[PBEsol] cubic LiCu2Ge (Fm-3m, #225): formation energy from the elements = -0.20 eV atom⁻¹
[r2SCAN+rVV10] tetradymite-type Bi2Te2Se (R-3m, #166): formation energy from the elements = -0.34 eV atom⁻¹; vs experiment: formation enthalpy -112 kJ/mol, or -0.232 eV/atom
[B3LYP] chalcopyrite copper gallium disulfide: formation energy from the elements = -0.75 eV atom⁻¹
[r2SCAN+rVV10] tetragonal CuMg2GaSe4 (I-4, #82): formation energy from the elements = -0.98 eV atom⁻¹
[r²SCAN] anti-CdI2-type dititanium oxide: formation energy from the elements = -1.98 eV atom⁻¹
[r2SCAN+rVV10] GeSeS (I212121): formation energy from the elements = -0.35 eV atom⁻¹
[r2SCAN+U+rVV10] orthorhombic CaMoO3 (Pnma, #62): formation energy from the elements = -2.65 eV atom⁻¹; vs experiment: formation enthalpy -296 kcal/mol (298 K)
[r²SCAN] tetragonal Cr2Ru (I4/mmm, #139): formation energy from the elements = 0.16 eV atom⁻¹
[r²SCAN] monoclinic RuSb3O7 (C2, #5): formation energy from the elements = -1.20 eV atom⁻¹
[r²SCAN] tetragonal RhAl5 (I4/mcm, #140): formation energy from the elements = -0.46 eV atom⁻¹
[r²SCAN] tetragonal Hf2MoTl (P4/mmm, #123): formation energy from the elements = -0.13 eV atom⁻¹
[r²SCAN] tetragonal Sc3Rh5Si2 (P4/mbm, #127): formation energy from the elements = -1.07 eV atom⁻¹
[r2SCAN+U] monoclinic MnSb4O12 (P2, #3): formation energy from the elements = -1.50 eV atom⁻¹
[r²SCAN] cubic UNi4Cu (F-43m, #216): formation energy from the elements = -0.21 eV atom⁻¹
[r²SCAN] monoclinic lanthanum diphosphide (Cc, #9): formation energy from the elements = -1.27 eV atom⁻¹
[r²SCAN] La3IrSn (Pnma): formation energy from the elements = -0.86 eV atom⁻¹
[r2SCAN+rVV10] C15 NbBe2: formation energy from the elements = -0.21 eV atom⁻¹; vs experiment: formation enthalpy -14.6 kcal/mol (298 K)
[r2SCAN+rVV10] BaB2Se6 (Cmce): formation energy from the elements = -0.69 eV atom⁻¹
[r²SCAN] monoclinic Li3MgGa2 (C2/m, #12): formation energy from the elements = -0.25 eV atom⁻¹
[r²SCAN] monoclinic Pd7Se2 (P2_1/c, #14): formation energy from the elements = -0.17 eV atom⁻¹
[HSE06] matlockite-type BaClF (P4/nmm): formation energy from the elements = -3.46 eV atom⁻¹
[r²SCAN] orthorhombic CdTi2O5 (Cmcm, #63): formation energy from the elements = -2.79 eV atom⁻¹
[r²SCAN] NaGaP (C2/m): formation energy from the elements = -0.51 eV atom⁻¹
[PBEsol] orthorhombic Sr3Ni7N4 (Immm, #71): formation energy from the elements = -0.38 eV atom⁻¹
[r²SCAN] stannite CZGS: formation energy from the elements = -0.56 eV atom⁻¹
[r²SCAN] monoclinic SrP2 (P2_1/c, #14): formation energy from the elements = -0.95 eV atom⁻¹
[r2SCAN+rVV10] alpha-Bi4(P2Se6)3: formation energy from the elements = -0.25 eV atom⁻¹
[r²SCAN] tetragonal FeNi4 (I4/m, #87): formation energy from the elements = -0.06 eV atom⁻¹
[r²SCAN] tetragonal DyTiSi (P4/nmm, #129): formation energy from the elements = -0.74 eV atom⁻¹
[r2SCAN+rVV10] cubic cesium hexachloropalladate(IV) (Fm-3m, #225): formation energy from the elements = -1.53 eV atom⁻¹
[r²SCAN] orthorhombic CdAl4As4S (Imm2, #44): formation energy from the elements = -0.67 eV atom⁻¹
[HSEsol] rhombohedral Al2(CN2)3 (R-3c, #167): formation energy from the elements = -0.48 eV atom⁻¹